HSE predicts that Pd16ON31 in R3 has a calculated gap between the highest occupied and lowest unoccupied levels of 0.000 eV.

HSE predicts that calcium metagermanate in C2/c has a unit-cell edge length a of 10.37 Å, a lattice parameter b of 9.730 Å and a cell length c of 5.482 Å.

r²SCAN gives the (100) Pd2MgAs surface in Cmcm (8.3 Å film) a work function of 4.38 eV.

r²SCAN+SOC gives the (10-10) In4Rh2IrBa surface in R-3m (5.2 Å film) a near-Fermi-level density of states (DOS, window half-width ≈ 0.2 eV) of 0.460 states/eV per atom.

GGA-PBEsol gives Hg incorporated on the Zn sublattice (HgZn) in Zn2Pt3Mg3 in P6_3/mcm (1 in 8) a ΔE_sub of 0.79 eV.

HSE gives the (010) Cu7Ni3 surface in C2/m (3.5 Å film) a work function of 4.64 eV.

GAM gives Hg incorporated on the Ga sublattice (Hg_Ga) in GaNi9V2 in P4/mmm (1 in 4) (remark: doubtful) a total magnetic moment per cell of 2.151 μB.

GGA-PBEsol gives the (100) Ni2TiHfSi2 surface in Pmn2_1 (5.5 Å film) a calculated energy band gap of 0.00 eV.

N12 predicts that Pb incorporated on the Si sublattice (PbSi) in GaPtSi in F-43m (1 in 8) has a near-Fermi-level density of states (DOS, window half-width ≈ 0.4 eV) of 0.306 states/eV per atom.

GGA-PBEsol predicts that Zn incorporated on the C sublattice (ZnC) in copper(I) tetracyanoborate in P-43m (1 in 16) has a total magnetic moment per cell of 2 μB and a largest local magnetic moment (spin contribution) of 1.022 μB.

PET-OMat-S (machine-learned potential) gives BaCaFeN2 in C2/m (remark: not the ground state) a cell volume per atom of 19.7 A^3/atom.

r²SCAN+SOC predicts that Zr4C2SbS in P-6m2 has a near-Fermi-level density of states (DOS, window half-width ≈ 0.4 eV) of 0.368 states/eV per atom.

r²SCAN predicts that Zr substituting for Sc in ScTaCr4 in F-43m (1 in 4) has a near-Fermi-level density of states (DOS, window half-width ≈ 0.4 eV) of 0.577 states/eV per atom.

r²SCAN predicts that Rb4In4PoTe3 in Cm has a calculated energy band gap of 0.00 eV.

GGA-PBEsol predicts that the (100) FeCaPN surface in P4/nmm (3.6 Å film) has a net magnetization of 0.37 Bohr magnetons per atom.

r²SCAN predicts that a neutral vacant W site (VW) in InPt6W in P4/mmm (32-atom cell, from the pure elements) has a formation energy E_f of -0.09 eV.